Simulation summary

| compound | space group | system | method | remark | E_form [eV] |
|---|---|---|---|---|---|
| Sn4S4SeTe3 | R3m | neutral Sn-on-Te antisite, 24-atom cell, from the pure elements | r²SCAN+D3(BJ) | doubtful: it includes the strain energy of another functional's geometry | 0.72 |
| Mg5ZnO6 | Cm | neutral O vacancy (site 2 of 6), 36-atom cell, from the pure elements | MACE-MPA-0 (machine-learned potential) | - | 6.84 |
| ordered Ga₀.₂Al₀.₈N | No. 12 | neutral V_Al center (site 2 of 2), 30-atom cell, μ_i = μ_i(pure element) | PBE | - | 6.95 |
| platinum nickel silicide (PtNiSi₂) | No. 26 | neutral V_Si center (next to 4 Ni, 2 Pt and 2 Si), 32-atom cell, μ_i = μ_i(pure element) | PBEsol | - | 1.66 |
| platinum palladium silicide (PtPdSi₂) | No. 26 | neutral Bᵢ center, 32-atom cell, μ_i = μ_i(pure element) | PET-OMAD-S (machine-learned potential) | - | 2.45 |
| SnGe₂O₆ | No. 5 | neutral V_O center (site 3 of 3), 36-atom cell, μ_i = μ_i(pure element) | MACE-MPA-0+D3(BJ) (machine-learned potential) | - | 3.68 |
| BiSb₃Se₄Te₂ | - | neutral Bi_Se center (site 2 of 4) in a sheet, 20-atom cell, μ_i = μ_i(pure element) | r2SCAN | - | 0.97 |
| potassium palladium oxide (KPd₂O₃) | No. 166 | neutral V_K center, 24-atom cell, μ_i = μ_i(pure element) | r2SCAN | - | 3.11 |
| indium aluminum arsenide (In₅AlAs₆) | No. 156 | neutral V_As center (site 3 of 6), 36-atom cell, μ_i = μ_i(pure element) | MACE-MPA-0 (machine-learned potential) | - | 2.79 |
| ordered In₀.₅Al₁.₅O₃ | No. 146 | neutral V_In center, 40-atom cell, μ_i = μ_i(pure element) | PBEsol | - | 7.85 |
| W₃MoGeSi₇ | No. 107 | neutral V_Si center (next to 1 Ge, 4 Si and 5 W), 24-atom cell, μ_i = μ_i(pure element) | PBEsol | doubtful: it includes the strain energy of another functional's geometry | 2.97 |
| ordered W₀.₅Mo₀.₅N | No. 194 | neutral V_W center, +0.75% biaxial strain in the (0001) plane of the ordered structure, 32-atom supercell, referenced to the pure elements | AM05 | doubtful: it includes the strain energy of another functional's geometry | -0.19 |